Calculated properties

LiCo3O6 (C2/m) by r2SCAN meta-GGA → maximum local magnetic moment 0.75 Bohr magnetons, magnetic polarization J 0.00 T, energy of the lowest non-ferromagnetic order relative to the ferromagnetic state -6 meV per magnetic atom